{"formula": "TbV4Ge2", "sg": "#136", "xc": "PBE", "remark": "4f levels left out", "calculated E_CBM − E_VBM over the mesh k-points only (may exceed the true Eg, taken as 0 if below 0.1 eV) [eV]": 0.00}